Calculated properties

We ran Boltzmann equation in r²SCAN+U, with Y's mass set to 138.9 on YMoO<sub>3</sub> (Pnma, #62) (temperature: 300, mass of: Y, mass: 138.9) (remark: without scattering by spins) and found that its average lattice thermal conductivity at 300 K (BTE, r2SCAN+U) with the atomic mass of one element changed is 1.80 W/mK, its maximum directional κ<sub>lat</sub> at T = 300 K from the phonon BTE with r²SCAN+U force constants and an artificial mass for one element is 1.97 W/mK, its lattice thermal conductivity along the least conductive direction at 300 K (BTE, r2SCAN+U, atomic mass of one element modified) is 1.46 W/mK, its ratio of κ<sub>ph</sub> in the most conductive direction to that in the least conductive at 300 K with one element assigned a different mass (BTE, r2SCAN with Hubbard U) is 1.34, its average κ<sub>L</sub> without isotope scattering at 300 K (r2SCAN+U BTE, one element's mass changed) is 1.82 W/mK and its lattice thermal conductivity along the a axis at 300 K from the Boltzmann transport equation using r²SCAN+U, with the mass of one element altered is 1.97 W/mK.